| formula | space group | case | functional | remark | result |
|---|---|---|---|---|---|
| scheelite-type BaMoO₄(001) | - | 12.6 Å thick film | HISS | - | E_vac − E_CBM 2.33 eV |
| Mg₄Au₅Al | P4/mmm | - | PBEsol | doubtful | electronic density of states near the Fermi level (within about 0.4 eV) 0.250 states/eV per atom |
| V₃Mo₅N₈ | P2/m | neutral nitrogen vacancy (site 2 of 4), simulation box of 32 atoms | PBEsol | - | electronic density of states near the Fermi level (within about 0.4 eV) 0.406 states/eV per atom |
| ordered Zr₀.₅Ti₀.₅N | P3̄m1 | - | PBEsol | - | formation energy per atom -1.88 eV atom⁻¹ |
| Sc₈Pt₄Cu₂ZnCd | P2/m | - | HISS+SOC | - | electronic density of states near the Fermi level (within about 0.4 eV) 0.418 states/eV per atom |
| Fe₄Zn₃ | I4/mmm | - | PBEsol | - | unit-cell edge length a 2.892 Å; lattice parameter c 19.97 Å; mass density 8.344 g/cc; mean nearest-neighbour distance 2.434 Å; minimum distance between any two atoms 2.357 Å |
| PbCdI4 | C2/m | sheet, 2 layers | SCAN+rVV10 | - | calculated smallest valence-to-conduction band gap at the same k-point 2.729 eV |
| AgTlI₂(100) | I4/mcm | 12.3 Å thick film | r2SCAN+SOC | - | E_vac − E_CBM 4.57 eV |